Within revPBE, YSc2GaN4 in I4/mmm is found to have a hole eff. mass (directional harmonic avg.) of 0.399 mₑ.